The (100) surface of TaB (space group #63) (8.2 Å thick film) was studied in r²SCAN, where its γ_surf equals 4.34 J m-2.
The (10-10) surface of Sr3RhIn3Sn2 (space group #189) (6.7 Å thick film) was studied in HSE06 (remark: doubtful: it includes the strain energy of another functional's geometry), where its γ_surf equals 0.76 J m-2.
The (010) surface of CuMoO4-III (14.5 Å thick film) was studied in r²SCAN (remark: not the ground state), where its γ_surf equals 0.87 J m-2.
The (100) surface of TiPdNiAu (space group #119) (11.5 Å thick film) was studied in r2SCAN+rVV10, where its γ_surf equals 2.41 J m-2.
Within EAM (force field), the (100) surface of Au3Cu (space group #59) (11.6 Å thick film) is found to have a γ_surf of 1.06 J m-2.
The (100) surface of CaGa2SiN4 (space group #121) (12.3 Å thick film) was studied in r²SCAN, where its γ_surf equals 2.37 J m-2.
Within r²SCAN, the (100) surface of CsBi2F7 (space group #65) (7.3 Å thick film) is found to have a γ_surf of 0.29 J m-2.
Within PET-MAD-S 1.6 (machine-learned potential), the (001) surface of ZrVGe (space group I4/mmm) (21.6 Å film) is found to have a γ_surf of 1.72 J m-2.
Within r²SCAN, the (100) surface of GaAl2BN4 (space group #82) (8.5 Å thick film) (remark: doubtful: a missing or small moment may come from starting with too little spin, or none) is found to have a γ_surf of 5.01 J m-2.
Within HSE06, the (100) surface of Sr2MgIn2 (space group #127) (11.9 Å thick film) (remark: doubtful: it includes the strain energy of another functional's geometry) is found to have a γ_surf of 0.60 J m-2.
The (110) surface of Ti4TaFe5 (space group P4/mmm) (8.3 Å film) was studied in r²SCAN (remark: doubtful), where its γ_surf equals 2.39 J m-2.
The (11-20) surface of Ti2GaN (space group #160) (8.9 Å thick film) was studied in HSE06 (remark: doubtful: it includes the strain energy of another functional's geometry), where its γ_surf equals 2.24 J m-2.
Within HSE06, the (11-20) surface of HfNbCS (space group #187) (5.0 Å thick film) (remark: doubtful: it includes the strain energy of another functional's geometry) is found to have a γ_surf of 2.21 J m-2.
The (10-10) surface of YCuZn (space group P-62m) (12.2 Å film) was studied in PET-MAD-S 1.6 (machine-learned potential), where its γ_surf equals 1.54 J m-2.
Within HSE06, the (001) surface of Pd2InSb (space group #14) (9.2 Å thick film) (remark: doubtful: it includes the strain energy of another functional's geometry) is found to have a γ_surf of 1.17 J m-2.
The (110) surface of BaCrO4 (space group #141) (11.1 Å thick film) was studied in PET-OMAD-S (machine-learned potential), where its γ_surf equals 0.34 J m-2.